Crystal, System, Theory, Remark, Quadrupole coupling C_Q of ¹¹⁵In [MHz]
low-density amorphous InGaZnO₄ (5.24 g/cm³), "In atom (bonded to 5 O; 2.24 Å from the defect) at an O vacancy (charge +2; the missing O was bonded to 1 In, 1 Ga and 1 Zn; nearest metals In at 2.2 Å, Zn at 2.7 Å, Ga at 2.8 Å, Zn at 3.0 Å and Zn at 3.2 Å)", HSE06 on r2SCAN geometries, "such values missed their lab check, which had only other elements; a learned potential made the glass", 349